Calculated properties

- bare InP(110), Cl atom (in Cl3Si; bonded to Si; Cl-Si 2.03 Å; one of 4 alike) of the adsorbed product of the step Si2Cl6 → SiCl3* + SiCl3* (SiCl3 = trichlorosilyl), coverage 0.68 per nm²: PBEsol ΔSCF on r2SCAN+rVV10 geometries (remark: its lab check passed, but had no case like this; the product may have lower forms) binding energy E_b of the chlorine 2p3/2 level with respect to the vacuum level of the surface without adsorbates (calibrated to one measured line) 204.99 eV
- clean m-HfO2(001), Cl atom (in AlCl2; bonded to Al, and to Hf of the surface) of reacted AlCl3 (split into AlCl2 (on Hf and O) and Cl (on Hf)), coverage 0.95 × 10¹⁴ cm⁻²: r2SCAN ΔSCF on r2SCAN+rVV10 geometries (remark: its lab check passed, but had no case like this; the surface is metastable, as it has a lower form; other products may be lower) binding energy E_b of the chlorine 2p3/2 level with respect to the vacuum level of the surface without adsorbates (calibrated to one measured line) 204.41 eV
- Ir(111)-(2×2)-O (θ = 1/4, fcc sites), Cl atom (in Cl3MoO; bonded to Mo, and to Ir of the surface) of reacted MoOCl4 (split into Cl3MoO (on Ir and O) and Cl (on Ir)), coverage 0.98 × 10¹⁴ cm⁻²: RPBE ΔSCF on r2SCAN+rVV10 geometries (remark: its lab check passed, but had no case like this; other products may be lower) Cl 2p3/2 core-level binding energy (CLBE, Fermi-level reference, aligned to one measured peak) 198.15 eV
- bare (0001)-oriented β-Si3N4 surface, Cl atom (in Cl2Si; bonded to Si, and to Si of the surface) of the adsorbed product of the step SiCl3* → SiCl2* + Cl* (earlier: Si2Cl6 dissociates at its bond to SiCl3; SiCl3 = trichlorosilyl), coverage 0.67 × 10¹⁴ cm⁻²: r2SCAN ΔSCF on r2SCAN+rVV10 geometries (remark: its lab check passed, but had no case like this; the surface is metastable, as it has a lower form; the product may have lower forms) binding energy E_b of the chlorine 2p3/2 level with respect to the vacuum level of the surface without adsorbates (calibrated to one measured line) 205.85 eV
- HfO2/SiO2 on (001) Si0.75Ge0.25 coherently strained to silicon, added Cl atom (bonded to 1 Si at 2.08 Å; 0.5 Å into the amorphous SiO2 from the Si0.75Ge0.25/SiO2 interface at the channel's lower face) at a Si dangling bond (backed by two Ge and one Si) with added Cl (charge 0; 0.1 Å into the Si0.75Ge0.25 from the Si0.75Ge0.25/SiO2 interface at the channel's lower face) in a stack: PBEsol ΔSCF on HSE06 geometries (remark: atoms' shifts narrowly missed their lab check; one small model of the interface; the alloy is an ordered stand-in) chlorine 2p3/2 core-electron binding energy (ref. Si0.75Ge0.25 VBM, single-line experimental calibration) 198.97 eV
- bare (100)-oriented silicon surface with asymmetric dimers in a primitive (2×2) pattern, Cl atom (bonded to Mo, and to Si of the surface; one of 4 alike) of intact adsorbed MoCl5, coverage 0.85 × 10¹⁴ cm⁻²: HSE06 ΔSCF on r2SCAN+rVV10 geometries (remark: its lab check passed, but had no case like this; may be in another magnetic state; at best metastable, as a reacted form is lower; less sure, as electrons probably drifted into a level that the hole pulls down) binding energy E_b of the chlorine 2p3/2 level with respect to the vacuum level of the surface without adsorbates (calibrated to one measured line) 205.07 eV
- bare Co(0001) slab, Cl atom (in BCl2; bonded to B, and to Co of the surface; one of 2 alike) of the adsorbed product of the step BCl3 → BCl2* + Cl*, coverage 1.19 × 10¹⁴ cm⁻²: r2SCAN ΔSCF on r2SCAN+rVV10 geometries (remark: its lab check passed, but had no case like this; the product may have lower forms) Cl 2p3/2 core-level binding energy (CLBE, Fermi-level reference, aligned to one measured peak) 199.11 eV
- AlN(0001) with NH3 adsorbed on a quarter of the first-layer Al atoms and NH2 on all the others, Cl atom (in ClF, which has no bond to the surface; bonded to F; accepting 2 H bonds from N) of reacted ClF3 (split into ClF2 (with no bond to the surface) and F (on H)), coverage 1.00 × 10¹⁴ cm⁻²: PBEsol ΔSCF on r2SCAN+rVV10 geometries (remark: its lab check passed, but had no case like this; the slab has an unscreened polarization field; the slab's own field lowers the top's lines by roughly 0.55 eV against the substrate's; other products may be lower; less sure, as electrons probably drifted into a level that the hole pulls down) binding energy E_b of the chlorine 2p3/2 level with respect to the vacuum level of the surface without adsorbates (calibrated to one measured line) 204.28 eV
- bare TiSi2 (001) substrate (C54 phase), Cl atom (bonded to Mo) of intact adsorbed MoCl5, coverage 0.64 × 10¹⁴ cm⁻²: RPBE ΔSCF on r2SCAN+rVV10 geometries (remark: its lab check passed, but had no case like this; the thin slab distorts; the surface is metastable, as it has a lower form; at best metastable, as a reacted form is lower; a charge-transfer final state, so the main line may lie higher) Cl 2p3/2 core-level binding energy (CLBE, Fermi-level reference, aligned to one measured peak) 197.17 eV
- Mo(110) surface with a 1/2 ML (2×1) oxygen overlayer in threefold sites, Cl atom (in Cl4W; bonded to W; one of 2 alike) of reacted WCl5 (split into Cl4W (on Mo and O) and Cl (on Mo)), coverage 0.89 × 10¹⁴ cm⁻²: PBEsol ΔSCF on r2SCAN+rVV10 geometries (remark: its lab check passed, but had no case like this; other products may be lower) Cl 2p3/2 core-level binding energy (CLBE, Fermi-level reference, aligned to one measured peak) 198.21 eV
- bare Pt(111) slab, Cl atom (bonded to 3 Pt of the surface) of the adsorbed product of the step TaCl5 → TaCl4* + Cl*, coverage 0.94 × 10¹⁴ cm⁻²: RPBE ΔSCF on r2SCAN+rVV10 geometries (remark: its lab check passed, but had no case like this; the program warned about the relaxation's electronic state; the product may have lower forms) Cl 2p3/2 core-level binding energy (CLBE, Fermi-level reference, aligned to one measured peak) 198.48 eV
- bare Rh(111) slab, Cl atom (in Cl3W; bonded to W, and to Rh of the surface) of the adsorbed product of the step WCl4* → WCl3* + Cl* (earlier: WCl5 dissociates at its bond to Cl), coverage 1.01 × 10¹⁴ cm⁻²: r2SCAN ΔSCF on r2SCAN+rVV10 geometries (remark: its lab check passed, but had no case like this; the product may have lower forms) Cl 2p3/2 core-level binding energy (CLBE, Fermi-level reference, aligned to one measured peak) 198.81 eV